| crystal | symmetry | system | functional | remark | result |
|---|---|---|---|---|---|
| zinc-blende gallium phosphide | F-43m | Zr at the Ga position (Zr(Ga)), charge +1, atom: P with 3 Ga at 2.38 Å and 1 Zr at 2.51 Å, 2.5 Å from the defect | r2SCAN ΔSCF | such values missed their lab check, which had only other elements; one k-point can split like atoms by about 0.3 eV | core-level P 2p binding-energy shift (relative to the perfect crystal) 0.11 eV; initial-state part of the P 2p shift (relative to the perfect crystal) 0.07 eV; final-state (screening) part of the P 2p shift (relative to the perfect crystal) 0.04 eV |
| zinc-blende InP | F-43m | N on P's site next to a vacancy of In, charge -3, atom: P with 3 In at 2.52 to 2.53 Å, 2.2 Å from the defect | PBEsol ΔSCF on r2SCAN geometries | such values missed their lab check, which had only other elements; one k-point can split like atoms by about 0.3 eV | core-level P 2p binding-energy shift (relative to the perfect crystal) -1.11 eV |